Calculated properties

crystal, space group, system, measured, theory, remark, result
In4N3As, "P3m1, No. 156", -, -, r²SCAN, -, unit-cell edge length a 3.688 Å; lattice constant c 12.40 Å
Al2BAs3, "Imm2, No. 44", -, -, r²SCAN, -, unit-cell edge length a 3.769 Å; unit-cell parameter b 11.43 Å; lattice constant c 5.465 Å
Cs3PtH5, "P4/mbm, No. 127", "substitutional lithium impurity at the platinum site, 1/4 substitution", -, r²SCAN, -, unit-cell edge length a 8.144 Å; lattice constant c 6.358 Å; average distance from the dopant site to its 4 nearest neighbors 1.801 Å; volume change per atom 1.663 %
CsCr5S8, "C2/m, No. 12", "substitutional chlorine impurity at the sulfur site (site 1 of 4), 6.25% Cl-doped", -, r²SCAN, not the ground state, unit-cell edge length a 18.15 Å; unit-cell parameter b 3.521 Å; lattice constant c 8.862 Å; average distance from the dopant site to its 4 nearest neighbors 2.542 Å; volume change per atom 0.973 %
InAl2As3, Cc, "B substituting for Al (site 1 of 2), 1 in 12", -, r²SCAN, -, unit-cell edge length a 7.059 Å; unit-cell parameter b 12.24 Å; lattice constant c 7.049 Å; average distance from the dopant site to its 4 nearest neighbors 2.169 Å; volume change per atom -2.516 %
PbTiO3, "P21/m, No. 11", "substitutional tin impurity at the lead site, 1/6 substitution", -, HSE06, -, unit-cell edge length a 6.240 Å; unit-cell parameter b 3.821 Å; lattice constant c 6.759 Å; average distance from the dopant site to its 5 nearest neighbors 2.419 Å; volume change per atom -1.109 %
Zr5Fe2Pd, "I4/mcm, No. 140", "substitutional nickel impurity at the iron site, 1/8 substitution", -, r²SCAN, -, unit-cell edge length a 7.283 Å; lattice constant c 11.22 Å; average distance from the dopant site to its 9 nearest neighbors 2.734 Å; volume change per atom 0.222 %
In3Ga2P2As3, Cm, "Se substituting for P (next to 2 Ga and 2 In), 1 in 6", -, r²SCAN, -, unit-cell edge length a 13.75 Å; unit-cell parameter b 4.180 Å; lattice constant c 10.18 Å; average distance from the dopant site to its 4 nearest neighbors 2.671 Å; volume change per atom 2.020 %
In4AlN2As3, "R3m, No. 160", -, -, r²SCAN, -, unit-cell edge length a 3.925 Å; lattice constant c 48.80 Å; density 5.656 g/cm3; average nearest-neighbour interatomic distance 2.281 Å; minimum distance between any two atoms 1.866 Å
NiPtSi4, "P4/mmm, No. 123", -, -, r²SCAN, -, unit-cell edge length a 3.929 Å; lattice constant c 5.646 Å; density 6.975 g/cm3; average nearest-neighbour interatomic distance 2.381 Å; average distance from Si to its 10 nearest neighbors 2.644 Å
Zn2SnGeP4, "I-4, No. 82", -, -, r²SCAN, -, unit-cell edge length a 5.548 Å; lattice constant c 11.04 Å
Ca3YNi8, "Cm, No. 8", -, -, r²SCAN, -, unit-cell edge length a 8.721 Å; unit-cell parameter b 5.035 Å; lattice constant c 8.709 Å
Mg3Cd3Zn2S8, P-4, -, -, r²SCAN, -, unit-cell edge length a 5.672 Å; lattice constant c 11.34 Å
LaCo4Al, P-6m2, "Ge substituting for Al, 1 in 6", -, r²SCAN, -, unit-cell edge length a 5.235 Å; lattice constant c 3.841 Å; average distance from the dopant site to its 6 nearest neighbors 2.457 Å; volume change per atom 0.249 %
Pd5HgAs, "P4/mmm, No. 123", "substitutional cobalt impurity at the palladium site (12-fold site), 1/20 substitution", -, r²SCAN, -, unit-cell edge length a 4.026 Å; lattice constant c 7.015 Å; average distance from the dopant site to its 12 nearest neighbors 2.839 Å; volume change per atom -0.382 %
ordered Hg0.4Zn0.6Te, "Cm, No. 8", -, -, r²SCAN, -, unit-cell edge length a 14.74 Å; unit-cell parameter b 4.439 Å; lattice constant c 10.90 Å
CuZn2Al, "Pmmn, No. 59", -, -, r²SCAN, -, unit-cell edge length a 4.232 Å; unit-cell parameter b 5.265 Å; lattice constant c 4.874 Å; density 6.768 g/cm3; average nearest-neighbour interatomic distance 2.612 Å; minimum distance between any two atoms 2.604 Å
Hf3Ni4As4, "P1, No. 1", "substitutional tin impurity at the arsenic site (site 1 of 4), 1/12 substitution", -, r²SCAN, -, unit-cell edge length a 3.801 Å; unit-cell parameter b 6.415 Å; lattice constant c 7.200 Å; average distance from the dopant site to its 7 nearest neighbors 2.697 Å; volume change per atom 1.050 %
chalcopyrite ZnSiP2, -, -, "a = 5.4, c = 10.441 Å (chalcopyrite, 298 K)", r²SCAN, -, unit-cell edge length a 5.373 Å; lattice constant c 10.46 Å
MgYPt2, "Fm-3m, No. 225", -, -, r²SCAN, -, unit-cell edge length a 6.689 Å; density 11.17 g/cm3; average nearest-neighbour interatomic distance 2.896 Å; minimum distance between any two atoms 2.896 Å
Y3AsS2, "P-3m1, No. 164", -, -, r²SCAN, -, unit-cell edge length a 3.987 Å; lattice constant c 9.721 Å; density 5.036 g/cm3; average nearest-neighbour interatomic distance 2.807 Å; minimum distance between any two atoms 2.787 Å
CoPtNi2Al4, I4/mmm, -, -, r²SCAN, -, unit-cell edge length a 5.863 Å; lattice constant c 5.831 Å
LiLaTe2, "R-3m, No. 166", -, -, GGA-PBEsol, -, unit-cell edge length a 4.496 Å; lattice constant c 20.77 Å; density 5.495 g/cm3; average nearest-neighbour interatomic distance 3.090 Å; average distance from La to its 6 nearest neighbors 3.183 Å
HfTiSi2O8, "Pm, No. 6", -, -, HSE06, -, unit-cell edge length a 4.400 Å; unit-cell parameter b 2.891 Å; lattice constant c 8.994 Å